Computed values

BaPdO2 (space group No. 63) by HSE06 -> calculated band gap 3.40 eV
Sr3Pd2Cu2Ge4 (space group Immm) by r2SCAN -> ratio of absorption cross-section to particle volume for a small sphere suspended in water at wavelengths of 400 to 700 nm 26 μm²/μm³, ratio of absorption cross-section to particle volume for a small sphere suspended in water at wavelengths of 700 to 1350 nm 9.6 μm²/μm³
LaYbOs2Si2 (space group No. 99) by r2SCAN -> density of states at the Fermi level with spin-orbit coupling 1.15 per eV per atom
La2CuZn2 (space group No. 12) by r2SCAN -> spectral width of the indefinite-permittivity range 0.00 eV, average interband ε₂ between 800 and 2500 nm 50
CaCl2-type PtO2 by r²SCAN with spin–orbit coupling -> VB spin splitting 0.00 meV, valence-band spin-splitting strength α_v 0.00 eV Å, conduction-band spin splitting 0.00 meV, conduction band spin splitting parameter α_c 0.00 eV Å
Hf3NiCu2Zn3 (space group P-62m) by r2SCAN -> density of states at the Fermi level with spin-orbit coupling 0.73 per eV per atom, SOC-corrected cohesive energy 4.16 eV atom⁻¹
Nb2GaC (space group No. 166) by r2SCAN -> interband ε_2 at 3 eV 19, interband ε_2 at 5 eV 13
NaPdSnO4 (space group No. 74) by r2SCAN -> conduction-band effective mass 1.30 m0
Cs2Ga2P2S9 (space group Pmn21) by r²SCAN+rVV10 -> calculated band gap 2.99 eV
Fe7Si4O16 (space group No. 14) by r²SCAN+U -> number of electrons in occupied 3d states per Fe atom 6.0, normalized first moment of the occupied Fe 3d projected density of states about the VBM -4.35 eV, number of electrons in occupied 3p states per Si atom 0.9, normalized first moment of the occupied Si 3p projected density of states about the VBM -6.06 eV, number of electrons in occupied 2p states per O atom 5.2, normalized first moment of the occupied O 2p projected density of states about the VBM -4.59 eV
Ti2PdSn (space group I4/mmm) by r2SCAN -> average interband ε₂ between 800 and 2500 nm 24
CaCr2O(PO4)2 (space group No. 62) by r²SCAN+U shifted to the HSE06 gap -> long-wavelength index of refraction 1.78, optical permittivity ε_opt 3.17, refractive index at 589 nm 1.81, long-wavelength birefringence 0.050, refractive-index anisotropy at 589 nm 0.053, constringence 39